r2SCAN+rVV10 run on Cs2H2Te [C2/c], -1% biaxial strain in the (010) plane (remark: doubtful) finished: hole mass (harmonic mean over directions) = 2.076 m_e
LDA run on SnLi8GeO8 [Amm2] finished: calculated band gap = 3.28 eV
LDA run on AgF, sheet finished: mean in-plane Young's modulus of the sheet = 15.98 N/m
PBEsol run on CuRhSrGe2 [I-4m2] finished: volume = 18.6 Å³/atom
r2SCAN run on HfPbSiO5 [C2/c] (remark: doubtful) finished: mean electron effective mass = 1.38 m_e
PET-OMAD-S (machine-learned potential) run on Zn3Hg4Te7 [R3m], R3m chemical order, 14% hetero-pairs finished: energy relative to the R3m order with 29% unlike pairs = -0.069 meV/atom
PET-OMat-S (machine-learned potential) run on Pb3Sn2Se2Te3 [R-3m] finished: formation energy = -0.42 eV/atom
WC run on Pd9Mn2Zr [P4/mmm] finished: calculated band gap = 0.00 eV
HSE06 run on Zn5Be2S7 [R3m] finished: formation energy = -0.99 eV/atom
MS-PBEl run on SnZnK2Se4 [I-42m], using the Tl2ZnSnSe4 cell parameters finished: calculated smallest direct gap = 2.291 eV
r2SCAN run on Mg3SSeTe [Imm2] finished: calculated smallest direct gap = 2.721 eV
HSE06 run on MgTe2 [R-3m] finished: calculated band gap = 0.00 eV
r2SCAN+D3(BJ) run on ScOI [C2/m], -1% isotropic strain within the (100) plane finished: hole mass (harmonic mean over directions) = 0.691 m_e, energy relative to the unstrained cell = 2.252 meV/atom, mean in-plane stress, positive in tension = -1.652 GPa
r2SCAN run on Ga2CuAsS2 [I-4m2] finished: volume = 20.0 Å³/atom
PET-OMat-S (machine-learned potential) run on NiUP2 [P4/nmm], +1% isotropic strain within the (001) plane finished: energy relative to the unstrained cell = 2.157 meV/atom, mean in-plane stress, positive in tension = 2.087 GPa
r2SCAN run on Ni2IrV2Si4 [P3m1], under uniaxial strain of +1% in the [0001] direction finished: density of states within about 0.2 eV of the Fermi level = 0.363 states/eV per atom, spin polarisation near the Fermi level = 32.87 %, largest spin moment on one atom = 1.076 μB
r2SCAN run on Cs2CuBrCl6 [I4/mmm] (remark: doubtful: two programs disagree under PBEsol) finished: hole mass (harmonic mean over directions) = 0.684 m_e
PET-OMat-S (machine-learned potential) run on Sc4Co [I4/m] (remark: without LO-TO splitting) finished: highest zone-center phonon frequency = 236 cm-1
r2SCAN+SOC run on SnPdTa6 [P3] (remark: doubtful: it includes the strain energy of another functional's geometry) finished: formation energy = -0.09 eV/atom
PBEsol run on HgMgO2 [Pmmn] finished: formation energy = -1.45 eV/atom
MACE-MPA-0 (machine-learned potential) run on NiCu2Co2 [P1] finished: volume = 11.3 Å³/atom
PET-OMat-S (machine-learned potential) run on Fe7Pd3 [C2/m] finished: bulk modulus = 127 GPa
r2SCAN run on ZrGeO4 [Pmmm] finished: formation energy = -2.66 eV/atom
MACE-MPA-0 (machine-learned potential) run on NbSn3S7Se [R3m] finished: lowest optical phonon at the zone centre (negative if imaginary) = 43.58 cm⁻¹